Simulation summary

Calculations on the (001) surface of MoAl12 (space group Im-3) (7.6 Å film) with DFT (PBE) yield a specific surface energy of 1.13 J m⁻².

With PET-OMat-S (machine-learned potential), we obtain for the (111) fluorite-type CoSi2 surface (space group Fm-3m) (slab thickness = 15.3 Å) a specific surface energy of 1.28 J m⁻².

With PET-OMAD-S+D3(BJ) (machine-learned potential), we obtain for the (11-20) wurtzite ZnSe surface (space group P63mc) (slab thickness = 4.0 Å) a specific surface energy of 0.56 J m⁻². In experiments on ZnSe (F-43m), the surface energy is 0.6 J/m² ((110) face, fracture energy, fracture experiments).

Calculations on the (11-20) surface of Cd5S3SeTe (space group R3m) (8.5 Å film) with DFT (PBEsol) yield a specific surface energy of 0.31 J m⁻².

Calculations on the (110) TaCo2Al surface (space group P4/mmm) (slab thickness = 3.9 Å) with DFT (PBEsol) yield a specific surface energy of 2.40 J m⁻².

Calculations on the (11-20) CdSnPSb surface (space group R3m) (slab thickness = 6.6 Å) with DFT (PBE) yield a specific surface energy of 0.46 J m⁻².

Calculations on the (100) WTiO4 surface (space group I-4m2) (slab thickness = 7.7 Å) with DFT-LDA yield a specific surface energy of 1.30 J m⁻².

With DFT (PBE), we obtain for the (100) surface of GaAl4As5 (space group Imm2) (8.0 Å film) (remark: doubtful: it includes the strain energy of another functional's geometry) a specific surface energy of 0.68 J m⁻².